Calculated properties

[HSE06 on r²SCAN geometries] amorphous In-Ga-O with In:Ga = 1:5, O atom (bonded to 3 Ga at 1.85 to 2.03 Å), melt-quench model no. 1, without defects (remark: such values missed their lab check; a learned potential made the glass): C_Q (e²qQ/h) of ¹⁷O = 3.45 MHz
[r²SCAN] amorphous In-Ga-Zn-O (In:Ga:Zn = 5:1:6), In atom (bonded to 5 O; to 6 O without the defect; 2.53 Å from the defect) at an O vacancy (charge +2; the missing O was bonded to 4 In; nearest metals In at 1.7 Å, In at 2.1 Å, In at 2.3 Å, In at 2.5 Å and Zn at 3.2 Å) (remark: not checked against measurements; a learned potential made the glass; includes a lasting rearrangement of the glass; without the cell's charged background, about 0.2 eV higher per unit of positive charge; with the core hole its sign may differ): initial-state chemical shift of the In 1s binding energy from its mean in the defect-free film = -0.11 eV, initial-state indium 1s core-electron binding energy minus that of the same atom without the defect = 0.01 eV
[HSE06-D3(BJ)//r²SCAN+rVV10] 2×1 reconstruction of the clean Si(001) surface, reaction H2O(g) → OH* + H* (dissociative adsorption) at the two atoms of one dimer (bare Si and bare Si), 2.36 nm² surface cell (remark: not checked against measurements): precursor-state adsorption energy before reaction (negative = bound) = -0.89 eV, energy of the product relative to the separated reactants = -2.52 eV
[r²SCAN] Pb solute at the Σ9(221)[1-10] STGB in fcc Cu, Cu-site substitution, d = 3.4 Å from the GB plane, GB area per solute 0.77 nm² (remark: this method missed its lab check): solute segregation energy, referenced to a substitutional site in bulk Cu (negative values favour segregation) = -0.10 eV
[rev-vdW-DF2] the reaction 5/3 AlH3(N(CH3)3)(g) + MoCl5(g) → Mo(s) + 5/3 AlCl3(g) + 5/3 N(CH3)3(g) + 5/2 H2(g) (remark: this method missed its lab check, putting depositions too far uphill): electronic reaction energy ΔEr = -4.30 eV, ΔrG at 200 °C, pi = 1 bar for every gas = -6.28 eV, ΔrG at 300 °C, pi = 1 bar for every gas = -6.66 eV, ΔrG at 400 °C, pi = 1 bar for every gas = -7.04 eV
[transition-state theory on HSE06-D3(BJ)//r²SCAN+rVV10] OH- and NH-terminated β-Si3N4(0001) (6.0 OH/nm², 6.0 NH/nm²), reaction N-H* + Hf(NO3)4 → N-Hf(NO3)3* + HNO3, 1.50 nm² supercell, gas pressure 10 Pa (remark: r2SCAN+rVV10 missed its lab check on sticking probabilities; includes a surface proton's move; other bonds change too; the slab has a lower form; with estimated vibrations): log10 of the net rate per site in s⁻¹ at 150 °C, ignoring competing reactions = -15.8, log10 of the net rate per site in s⁻¹ at 250 °C, ignoring competing reactions = -10.8, log10 of the net rate per site in s⁻¹ at 350 °C, ignoring competing reactions = -9.3, log10 of the net rate per site in s⁻¹ at 450 °C, ignoring competing reactions = -8.5
[PW6B95-D3(BJ)//ωB97X-D3(BJ)] gas-phase addition reaction of MoOF4 with CH3OH giving Mo(CH3O)(OH)F4 (remark: not checked against measurements): 298 K reaction enthalpy = -2.9 kJ mol⁻¹
[HSE06 at r²SCAN's lattice] HfO2 [Pca21], N on O's site next to interstitial H, charge 0, at a 3-fold site of O, C1 symmetry, local vibrational mode: the 2nd highest of 3, a bend or wag of H across its bond to N: harmonic vibrational wavenumber = 958 cm⁻¹
[r²SCAN+rVV10] perovskite SrTiO3 with 2 Al for Ti and 1 O vacancy in 4 formula units, lowest arrangement found, stress-free, space group P4/mmm (remark: not checked against measurements): effective CN of Al atoms = 4.9, largest deviation of Al from its ideal lattice site = 0.20 angstrom, average length of the bonds to titanium = 1.961 angstrom, shortest bond distance involving titanium = 1.894 angstrom, effective CN of Ti atoms = 5.9, largest deviation of Ti from its ideal lattice site = 0.05 angstrom
[PBE0-D3(BJ)/SMD//B3LYP-D4] Si–Cl bond cleavage in SiCl2(OH)-Cl by HF in aqueous solution, with 3 extra explicit water molecules and 1 M etchant, via an associative route (remark: this method missed its lab check; the change with temperature is unreliable): decadic logarithm of the Eyring–Polanyi rate per bond in s⁻¹ at 80 °C with etchant at 1 mol dm⁻³ = 4.2
[ωB97M-V//ωB97X-D3(BJ)] the gas-phase oxidative addition Rh(EtCp)(CO) + HCl → RhH(EtCp)Cl(CO) (remark: this method missed its lab check on transition metals' reaction enthalpies): 298 K reaction enthalpy = -165.0 kJ mol⁻¹, ΔrG(100 °C, 1 bar) = -106.1 kJ mol⁻¹, ΔrG(200 °C, 1 bar) = -90.0 kJ mol⁻¹, ΔrG(300 °C, 1 bar) = -73.8 kJ mol⁻¹, ΔrG(400 °C, 1 bar) = -57.7 kJ mol⁻¹
[HSE] wurtzite GaN [P63mc], Na on Ga's site, charge +1, spin 3/2, about C3v symmetry, nucleus: Na with 4 N at 2.22 to 2.23 Å, part of the defect, 2.23 Å from the atom with the most spin (remark: the isotropic part lacks core polarization): principal component of the sodium-23 hyperfine interaction closest to zero = -14.0 MHz, A(²³Na) principal component of intermediate magnitude = -14.0 MHz, ²³Na A-tensor eigenvalue with the largest absolute value = -19.7 MHz
[HSE] nitrogen substituting for oxygen in amorphous InGaZnO4 with a low density of 5.53 g/cm³, O site, d(O–Zn) = 1.84, 1.87 Å and d(O–In) = 2.11 Å in the pristine structure, EF = E_CBM, chemical potentials from ½N2 and ½O2 (remark: a learned potential made the glass; not checked against measurements, and a related check on crystals missed; one site in one model; may include the glass's own relaxation): ΔEf (charge +1) = 5.10 eV, ΔEf (charge -1) = 3.71 eV
[r²SCAN+rVV10] one Cu atom on free-standing pristine monolayer h-BN, at the transition state for passing through: atom–sheet distance, measured from the sheet's mid-plane = 1.01 angstrom, QB(Cu) = 0.59 e, Hirshfeld magnetic moment of Cu = 0.09 μ_B, M_tot = 1 μ_B, shortest copper–nitrogen distance = 1.90 angstrom, shortest copper–boron distance = 1.90 angstrom
[r²SCAN+rVV10//rev-vdW-DF2] (CH3)2NNH2 adsorbed on Ru(0001) precovered with 1.3 dmbd per nm², 1.59 nm² cell, dmbd: 2,3-dimethylbutadiene (remark: the same calculation in rev-vdW-DF2 missed its lab check on clean surfaces): adsorption energy E_ads (negative = bound) = -1.69 eV
[rev-vdW-DF2] surface reaction Al(C2H5)2Cl_ads → Al(C2H5)Cl_ads + C2H5_ads at the Al/Ni-terminated (110) surface of NiAl: aluminum-carbon distance in the activated complex (bond being broken) = 2.86 angstrom, imaginary frequency of the transition state (magnitude, rigid slab) = 82 cm⁻¹, net adsorbate charge at the transition state from Bader analysis = -0.24 e, change in forward activation energy on including zero-point energy = -0.01 eV
[r²SCAN on HSE06 geometries] α-quartz SiO2 [P3221], Ag on Si's site, charge -2, spin 1/2, about C2 symmetry, nucleus: Si with 4 O at 1.56 to 1.65 Å, 3.16 Å from the atom with the most spin, mean of 2 alike: local spin population from Voronoi analysis = 0.004 electrons
[ωB97M-V//ωB97X-D3(BJ)] gaseous IrH(CO)2, name: dicarbonylhydridoiridium: Ir 5d component of the MO hosting the attached electron after geometry relaxation of the anion = 28 %, C 2p component of the MO hosting the attached electron after geometry relaxation of the anion = 20 %, C 2s component of the MO hosting the attached electron after geometry relaxation of the anion = 13 %, Ir 6s component of the MO hosting the attached electron after geometry relaxation of the anion = 12 %, O 2p component of the MO hosting the attached electron after geometry relaxation of the anion = 8 %, share of the attached electron's orbital in the relaxed anion not accounted for by the isolated atoms' occupied shells = 15 %
[scalar-relativistic LDA] isolated neutral Tc–Ir atom pair, most stable electronic state found, E = 0 for the dissociated atoms (remark: not checked against measurements; lacks spin-orbit coupling, which matters here): potential energy of interaction with the atoms 1.1 Å apart = 138.2 eV, potential energy of interaction with the atoms 1.2 Å apart = 81.11 eV, potential energy of interaction with the atoms 1.3 Å apart = 45.79 eV, potential energy of interaction with the atoms 1.4 Å apart = 24.11 eV, potential energy of interaction with the atoms 1.5 Å apart = 10.93 eV, potential energy of interaction with the atoms 1.6 Å apart = 3.052 eV
[r²SCAN] hexagonal La2O3 [P-3m1, trigonal], Cu incorporated on the La sublattice, ground-state structure at each charge state q (remark: not checked against measurements): algebraically smallest eigenvalue of Pij, the elastic dipole tensor, in the -2 charge state with EF at the valence-band edge (positive if the crystal expands) = 2.3 eV, intermediate principal double-force moment of the defect (elastic dipole, positive = expansive), charge -2, Fermi level at the top of the valence band = 6.0 eV, most positive principal value of the elastic dipole tensor for charge state -2, Fermi level pinned at the VBM (positive for an expansive defect) = 6.7 eV
[r²SCAN+rVV10] clean (110) facet of W, reaction [C2H3O2]* + Hf(NEtMe)4 → NEtMe* + [C2H3O2]Hf(NEtMe)3* (Hf(NEtMe)4 = tetrakis(ethylmethylamido)hafnium) at a full inhibitor layer of acetic acid (bound by AcOH → C2H3O2* + ½ H2; 7.4 per nm²), 1.48 nm² supercell (remark: not checked against measurements; a surface atom is drawn up, over an unknown barrier; from a constrained structure, not a true saddle): ETS relative to the separated reactants = 7.57 eV, Ea from the adsorbed state = 8.25 eV
[a mean-field microkinetic model on RPBE//rev-vdW-DF2 (worse than guessing on published processes)] thermal ALD of Ir on Ir(211) from Ir(cod)Cp, then N2H4, doses: 10 Pa for 2 s then 100 Pa for 10 s, with 5 s purges, cod: 1,5-cyclooctadiene (remark: this model missed its lab check; every site acts as a step edge in the model; the model has no sink for the precursor's carbon, so any that stays limits growth; no growth of Ir; that may be false, as this functional puts deposition too far uphill): net Ir growth per cycle at 100 °C = 0.00 atoms/nm², net Ir growth per cycle at 200 °C = 0.00 atoms/nm², net Ir growth per cycle at 300 °C = 0.038 atoms/nm², net Ir growth per cycle at 400 °C = 0.066 atoms/nm²
[B3LYP-D4/C-PCM] the second intermediate in the aqueous cleavage of the Si-Si bond of SiH(SiH3)(OH)-SiH3 (a cluster model of silicon) by OH⁻, 3 further explicit waters, etchant at 1 mol/L, associative path; at this point: with the bond broken and a new group on the center: d(Si–Si) for the bond to the leaving group = 4.172 angstrom
[HSE06 on r²SCAN geometries] amorphous In-Ga-O with In:Ga = 3:1, O atom (bonded to 2 In and 2 Ga at 1.91 to 2.27 Å), melt-quench model no. 1, without defects (remark: such values missed their lab check; a learned potential made the glass): C_Q (e²qQ/h) of ¹⁷O = -2.26 MHz